Simulation summary

We ran DFT-r2SCAN on Sr2CePaO6 [P21/c] and found that its magnetization is 0.071 T.

We ran r2SCAN+U on FeCuF<sub>6</sub> [#225] and found that its magnetization is 0.32 T.

When UCe<sub>2</sub>Se<sub>4</sub> [#122] is calculated with r2SCAN+rVV10, the magnetization is 0.39 T and the degree of spin polarisation at the Fermi energy is 95 %.

When PaCe<sub>2</sub>O<sub>4</sub>Se [#123] is calculated with r2SCAN+U, the magnetization is 0.25 T and the degree of spin polarisation at the Fermi energy is 100 %.

When IrVTaTi [#216] is calculated with DFT-r2SCAN, the magnetization is 0.18 T and the degree of spin polarisation at the Fermi energy is -83 %.

We ran r2SCAN+rVV10 on PuHg<sub>2</sub>CsCl<sub>8</sub> [#2] and found that its magnetization is 0.16 T.

We ran DFT-r2SCAN on MnCrMoTi [#216] and found that its magnetization is 0.18 T and its degree of spin polarisation at the Fermi energy is -72 %.

We ran DFT-r2SCAN on Ag3InF7 [Cm] and found that its magnetization is 0.074 T and its degree of spin polarisation at the Fermi energy is -100 %.

We ran DFT-r2SCAN on L12 PtFe<sub>3</sub> [#221] and found that its magnetization is 2.08 T and its degree of spin polarisation at the Fermi energy is -77 %. In experiments on PtFe3 (Pm-3m), the saturation moment per atom is 2.2 μB (Cu3Au (L1_2) type, ordered, extrapolated to 0 K, magnetization).

When VFeRu2 [Fm-3m] is calculated with DFT-r2SCAN, the magnetization is 1.03 T and the degree of spin polarisation at the Fermi energy is -25 %.

We ran r2SCAN+U on Al<sub>2</sub>MnCoBa<sub>2</sub>F<sub>14</sub> [#15] and found that its magnetization is 0.092 T.

When Ru<sub>4</sub>CoHf<sub>5</sub> [#123] is calculated with DFT-r2SCAN, the magnetization is 0.087 T and the degree of spin polarisation at the Fermi energy is 40 %.

When Ga<sub>5</sub>Mn<sub>2</sub>Ta [#139] is calculated with DFT-r2SCAN, the magnetization is 0.60 T and the degree of spin polarisation at the Fermi energy is -5 %.

We ran DFT-r2SCAN on Cu<sub>2</sub>Pd<sub>2</sub>Fe [#12] and found that its magnetization is 0.64 T and its degree of spin polarisation at the Fermi energy is -33 %.

We ran r2SCAN+rVV10 on CoLa<sub>4</sub>N [#12] and found that its magnetization is 0.029 T and its degree of spin polarisation at the Fermi energy is 15 %.

We ran r2SCAN+rVV10 on Cu<sub>2</sub>Na<sub>2</sub>CsCl<sub>6</sub> [#2] and found that its magnetization is 0.040 T and its degree of spin polarisation at the Fermi energy is -100 %.

When TiRb<sub>3</sub>Cl<sub>6</sub> [#2] is calculated with r2SCAN+U+rVV10, the magnetization is 0.038 T.

We ran DFT-r2SCAN on Cu<sub>3</sub>Rh<sub>4</sub>Ni<sub>2</sub> [#12] and found that its magnetization is 0.57 T and its degree of spin polarisation at the Fermi energy is -33 %.

We ran DFT-r2SCAN on CuLi<sub>2</sub>NaF<sub>6</sub> [#146] and found that its magnetization is 0.22 T.

We ran DFT-r2SCAN on Pt<sub>2</sub>FeHf [#123] and found that its magnetization is 0.40 T and its degree of spin polarisation at the Fermi energy is -49 %.

We ran DFT-r2SCAN on CrHfN2 [I41/amd] and found that its magnetization is 0.79 T and its degree of spin polarisation at the Fermi energy is 21 %.

We ran DFT-r2SCAN on CoLa<sub>2</sub>Sr [#166] and found that its magnetization is 0.021 T and its degree of spin polarisation at the Fermi energy is 33 %.

We ran DFT-r2SCAN on Pb<sub>3</sub>La<sub>5</sub>I [#193] and found that its magnetization is 0.077 T and its degree of spin polarisation at the Fermi energy is 93 %.

When IrLi<sub>2</sub>Na<sub>3</sub>O<sub>6</sub> [#12] is calculated with DFT-r2SCAN, the magnetization is 0.19 T and the degree of spin polarisation at the Fermi energy is 100 %.